DFT results

anatase TiO2:Sc,Sb (1 Sc and 1 Sb at Ti sites, 16-formula-unit cell), most stable configuration found, fully relaxed, Pm symmetry, ideal anatase axes, a ≤ b / PBEsol on r²SCAN+rVV10 geometries (remark: not checked against measurements) / a-axis Born effective charge averaged over the Sc atoms 4.65 e / average Born effective charge of Sc along the b axis 4.32 e / average c-axis Born charge of scandium 4.08 e / a-axis Born effective charge averaged over the O atoms -3.10 e / average Born effective charge of O along the b axis -3.08 e / average c-axis Born charge of oxygen -2.73 e